DFT results

When an ordered monolayer of the phosphonic acid C4H11O3P (R-PO(OH)2 → RPO3H* + ½ H2, R = butyl) on bare Cu(111) (5.21 molecules per nm², 2 per cell) is calculated with optB88-vdW on rev-vdW-DF2 geometries (remark: this kind of calculation missed its lab check; such changes were mostly too negative; noisy by about 0.05 eV), the change in work function on coating is -1.03 eV.